Computed values

orthorhombic Ba2LuH3O2 (space group Cccm) was studied in r2SCAN meta-GGA, where its E_form equals -1.89 eV atom⁻¹.
trigonal Hf3Ta6Ge2C7 (space group P3m1) was studied in r2SCAN+rVV10, where its E_form equals -0.78 eV atom⁻¹.
Hf3GeNbO6(AsO4)3 (space group Cm) was studied in r2SCAN meta-GGA, where its E_form equals -2.44 eV atom⁻¹.
Within HSE06 hybrid DFT, rhombohedral Cu3TaTeS3 (space group R3m) is found to have an E_form of -0.67 eV atom⁻¹.